Task: estimate the r²SCAN result for W at the Σ7 (321)[-111] symmetric tilt grain boundary in bcc Mo (substituting for Mo 3.3 Å from the boundary plane, one solute atom per 0.93 nm²) (remark: this method missed its lab check).
Answer: E_seg vs. substitutional solute in bulk Mo (E_seg < 0: segregation favored) 0.03 eV